Computed values

1. Au3Cu (R-3m), (11-20) surface, 5.7 Å film: r²SCAN surface energy 1.16 J/m2
2. Cu4Au(110) (I4/mmm), 7.7-Å-thick slab: GGA-PBEsol surface energy 1.57 J/m2; vs expt.: Cu0.8Au0.2 (alloy): mean surface energy 1.16 J/m² (1123 K)
3. TaVO4(010) (P2_1/c), 9.4-Å-thick slab: GGA-PBEsol surface energy 1.21 J/m2
4. Sc5Sb4Se (Immm), (100) surface, 8.1 Å film: r2SCAN+SOC (remark: doubtful: it includes the strain energy of another functional's geometry) surface energy 1.06 J/m2
5. Pd4PtFe5(110) (P4/mmm), 7.6-Å-thick slab: HISS (remark: doubtful: it includes the strain energy of another functional's geometry) surface energy 1.50 J/m2
6. VCuK2S4(100) (Fddd), 6.7-Å-thick slab: r²SCAN surface energy 0.93 J/m2
7. BiIn(11-20) (P6_3mc), 7.1-Å-thick slab: HSE (remark: doubtful: it includes the strain energy of another functional's geometry) surface energy 0.26 J/m2
8. PtAgO2 (P2/m), (001) surface, 8.4 Å film: GGA-PBEsol surface energy 0.54 J/m2